Calculated properties

## trigonal Mg$_{3}$Nb$_{6}$O$_{11}$ (P-3m1, trigonal), Br-on-O substitution (next to 1 Mg and 3 Nb), 1 of 22 replaced
r²SCAN results
substitution energy: 4.18 eV